Calculated properties

## beta-silicon nitride, N-site Ge, charge +2, spin 1/2, on the N site with 3 Si at a mean 1.73 Å, about C1 symmetry, nucleus: N with 3 Si at 1.71 to 1.74 Å, 2.95 Å from the atom with the most spin
HSE06 results
remark: this charge is never the stable one
atomic p spin population ρ_p (PAW sphere): 0.051 electrons

## bixbyite In2O3 (Ia-3), Cr on In's site, charge +1, spin 1, on the In site with 6 O at a mean 2.19 Å, about C2 symmetry, nucleus: O with 1 Cr at 1.91 Å and 3 In at 2.26 to 2.32 Å, 1.91 Å from the atom with the most spin, mean of 2 alike
HSE06 results
atomic p spin population ρ_p (PAW sphere): -0.039 electrons

## hafnium dioxide (Pca2_1, No. 29), native O interstitial neighboring H at an interstitial site, charge 0, spin 1/2, about C1 symmetry, nucleus: O with 1 O at 2.05 Å and 3 Hf at 2.09 to 2.22 Å, 2.05 Å from the atom with the most spin
HSE06 results
remark: this charge is never the stable one; the electron may be partly the host's own
atomic p spin population ρ_p (PAW sphere): 0.359 electrons

## alpha-quartz SiO2 (P3221), Ga on Si's site next to N on O's site, charge +1, spin 1/2, about C1 symmetry, nucleus: O with 1 N at 1.33 Å and 1 Si at 1.73 Å, 1.33 Å from the atom with the most spin
HSE06 results
atomic p spin population ρ_p (PAW sphere): 0.218 electrons

## θ-aluminium oxide, O-site N, charge +2, spin 1/2, on the O site with 3 Al at a mean 1.83 Å, about C1 symmetry, nucleus: N with 1 O at 1.38 Å and 2 Al at 1.91 to 2.08 Å, part of the defect and with the most spin
HSE06 results
atomic p spin population ρ_p (PAW sphere): 0.476 electrons

## sinoite (disilicon dinitride oxide), Si-site vacancy neighboring O on the N site, charge 0, spin 1/2, about C1 symmetry, nucleus: O with 2 Si at 1.62 to 1.64 Å, 2.73 Å from the atom with the most spin
HSE06 results
atomic p spin population ρ_p (PAW sphere): 0.010 electrons

## wurtzite aluminum nitride, N-site Cl, charge -1, spin 1/2, about Cs symmetry, nucleus: N with 4 Al at 1.87 to 1.92 Å, 3.65 Å from the atom with the most spin, mean of 2 alike
HSE06 results
atomic p spin population ρ_p (PAW sphere): 0.013 electrons

## wurtzite gallium(III) nitride, Ga-site Na, charge +1, spin 3/2, about C3v symmetry, nucleus: N with 3 Ga at 1.90 to 1.91 Å and 1 Na at 2.22 Å, 3.55 Å from the atom with the most spin
HSE06 results
atomic p spin population ρ_p (PAW sphere): 0.170 electrons

## zincite (zinc(II) oxide), Zn-site vacancy neighboring Zn-site Ga, charge 0, spin 1/2, about C1 symmetry, nucleus: O with 4 Zn at 1.96 to 1.99 Å, 3.01 Å from the atom with the most spin, the higher in isotropic coupling's size of 2 such
HSE06 results
atomic p spin population ρ_p (PAW sphere): 0.029 electrons

## HZO (Pc, No. 7), Hf-site Al, polar orthorhombic phase, Hf and Zr in alternate (001) planes, charge 0, spin 1/2, about C1 symmetry, nucleus: O with 1 Al at 1.97 Å, 1 Hf at 2.04 Å and 1 Zr at 2.17 Å, 2.46 Å from the atom with the most spin
HSE06 results
remark: a lower, rearranged state exists
atomic p spin population ρ_p (PAW sphere): 0.092 electrons

## β-gallia, native O interstitial, charge +1, spin 1/2, about C1 symmetry, nucleus: O with 1 O at 1.31 Å and 2 Ga at 2.05 to 2.06 Å, part of the defect, 1.31 Å from the atom with the most spin
HSE06 results
atomic p spin population ρ_p (PAW sphere): 0.349 electrons

## hexagonal lanthanum(III) oxide (P-3m1, No. 164), native O interstitial, charge -1, spin 1/2, about C2h symmetry, nucleus: O with 6 O at 2.45 to 2.63 Å and 6 La at 2.65 to 2.69 Å, part of the defect and with the most spin
HSE06 results
remark: this charge is never the stable one
atomic p spin population ρ_p (PAW sphere): 0.635 electrons

## anatase titania (I4_1/amd, No. 141), H at an interstitial site neighboring O-site N, charge +1, spin 1/2, about Cs symmetry, nucleus: Ti with 5 O at 1.87 to 1.99 Å and 1 N at 2.07 Å, 2.07 Å from the atom with the most spin, mean of 2 alike
HSE06 results
remark: this charge is never the stable one
atomic p spin population ρ_p (PAW sphere): -0.003 electrons
d contribution to the site's PAW-sphere spin magnetisation: -0.025 electrons

## IGZO (P2/m, No. 10), O-site vacancy neighboring O-site N, Ga and Zn ordered in rows, charge 0, spin 1/2, on the O site with 2 Ga and 2 Zn at a mean 1.99 Å and the O site with 2 Ga and 2 Zn at a mean 2.03 Å, about C1 symmetry, nucleus: O with 2 Ga at 1.88 to 2.07 Å and 2 Zn at 2.02 to 2.04 Å, 2.07 Å from the atom with the most spin
HSE06 results
remark: this charge is never the stable one
atomic p spin population ρ_p (PAW sphere): 0.044 electrons